First-principles data

According to DFT-PBEsol, Cr2As (chromium arsenide) [P4/nmm] (remark: doubtful) has a density of states within about 0.2 eV of the Fermi level of 0.697 states/eV per atom, a spin polarisation near the Fermi level of -38.79 % and a largest spin moment on one atom of 1.357 μB. As measured, Cr2As (P4/nmm) has an ordered moment of 1.34 μB (Cu2Sb type, for Cr, M(II) site).

At the r2SCAN+D3(BJ) level, substitutional cadmium on the aluminum site (site 2 of 4) in Al4GaBP6 [P1] (1 in 8) (remark: doubtful: it includes the strain energy of another functional's geometry) shows a substitution energy of 2.07 eV.

According to MACE-MPA-0 (machine-learned potential), cadmium metastannate [R-3c] has an energy of formation of -1.55 eV per atom.

According to DFT (LDA), intermetallic LaCoIn5 [P4/mmm] has a density of states within about 0.4 eV of the Fermi level of 0.501 states/eV per atom.

According to DFT-PBEsol, the (010) surface of FeCo3Pd3 [Imm2] (3.5 Å film) has a net moment of 1.42 μB per atom.

According to DFT-r2SCAN, a neutral lanthanum interstitial in LaTa4O12 (lanthanum tantalum oxide) [Im-3m] (34-atom cell, from the pure elements) has a defect formation energy of -10.54 eV.

At the DFT-HSE06 level, USiS [P4/nmm] shows a density of states within about 0.2 eV of the Fermi level of 0.265 states/eV per atom, a spin polarisation near the Fermi level of 21.00 % and a largest spin moment on one atom of 2.033 μB.

According to r2SCAN+SOC, a (110) slab of intermetallic CaZrIr2 [P4/mmm] (6.8 Å film) has a density of states within about 0.2 eV of the Fermi level of 0.654 states/eV per atom.

According to OFR2, Rh4SiP [R-3m] has a density of states within about 0.4 eV of the Fermi level of 0.557 states/eV per atom.

At the DFT-HSE06 level, a (010) slab of ordered BeHg0.5Zn0.5S2 [Cm] (5.5 Å film) shows a surface energy of 0.32 J/m².

At the optPBE-vdW level, Se substituting for O (site 1 of 3) in a sheet of AsO2 (1 in 16) (remark: doubtful) shows an ionization potential of 7.62 eV.

At the mBEEF level, intermetallic Ta4Ru [I4/m] (remark: doubtful: it includes the strain energy of another functional's geometry) shows an energy of formation of -0.23 eV per atom.